First-principles data

| Formula | Symmetry | Case | Method | Phononic part of the thermal conductivity for heat flow along the crystallographic a axis [W/m-K] | κ_lat (b axis) [W/m-K] | Lattice thermal conductivity along the c axis [W/m-K] |
|---|---|---|---|---|---|---|
| VCa₂O₃ | P3̄m1 | temperature: 600 K | r²SCAN+U | 12 | 12 | 11 |